Computed values

PBEsol on HSE06 geometries gives a complex of carbon at the oxygen position and scandium at the hafnium position in ZrHfO₄ (Pc) (polar orthorhombic phase, Hf and Zr in alternate (001) planes, charge +2, spin 1/2, on the O site with 1 Hf and 2 Zr at a mean 2.11 Å, about C1 symmetry, nucleus: Sc with 6 O at 2.04 to 2.17 Å and 1 C at 2.26 Å, part of the defect, 2.26 Å from the atom with the most spin) (remark: not checked against measurements) an eQV_zz/h at the ⁴⁵Sc nucleus of 20.2 MHz.